DFT results

* NbSiCSn [Cm]: PBE density of states within about 0.4 eV of the Fermi energy 0.452 states/eV per atom
* Pt4SSe4Te3 [Cm], ε_biax = +1.2% in the (001) plane: PBE+D3(BJ) density of states within about 0.4 eV of the Fermi energy 0.319 states/eV per atom, elastic strain energy 2.546 meV atom⁻¹, mean in-plane normal stress in the tension-positive convention 1.603 GPa
* Nb4FeS8 [F-43m]: r2SCAN density of states within about 0.4 eV of the Fermi energy 0.544 states/eV per atom, near-E_F spin polarization -38.97 %, largest local magnetic moment (spin contribution) 3.522 Bohr magnetons
* Ta10Ge3Si3 [Fmm2]: PBEsol density of states within about 0.4 eV of the Fermi energy 0.376 states/eV per atom
* PtBiSb [R3], -0.5% biaxial strain in the (0001) plane: PBE density of states within about 0.4 eV of the Fermi energy 0.324 states/eV per atom, elastic strain energy 0.408 meV atom⁻¹, mean in-plane normal stress in the tension-positive convention -0.628 GPa
* Si5C7 [Cm], (010) in-plane biaxial strain of +1%, no out-of-plane cell relaxation: r2SCAN density of states within about 0.4 eV of the Fermi energy 0.089 states/eV per atom, elastic strain energy 2.675 meV atom⁻¹, mean in-plane normal stress in the tension-positive convention 3.872 GPa
* W2CuNiAl8 [P4/mmm]: r2SCAN density of states within about 0.4 eV of the Fermi energy 0.175 states/eV per atom
* Hf3NbO8 [P-4m2], at 6 GPa: LDA (remark: doubtful) density of states within about 0.4 eV of the Fermi energy 0.260 states/eV per atom
* ZrCoAs [P4_2/mmc]: RPBE density of states within about 0.4 eV of the Fermi energy 0.738 states/eV per atom, energy per atom referenced to the F-43m atomic arrangement 429.3 meV atom⁻¹
* WMo2HfTe8 [Pm]: rSCAN density of states within about 0.4 eV of the Fermi energy 0.384 states/eV per atom
* Ta2NbN3 [P3], uniaxial strain ∥ [11-20]: -1.6%: PBEsol (remark: doubtful: the average over energy may be far from the value at the Fermi level itself, and can even change the other way) density of states within about 0.4 eV of the Fermi energy 0.123 states/eV per atom
* Si3C2Ge [Cmc2_1], 8 GPa: SCAN (remark: doubtful) density of states within about 0.4 eV of the Fermi energy 0.200 states/eV per atom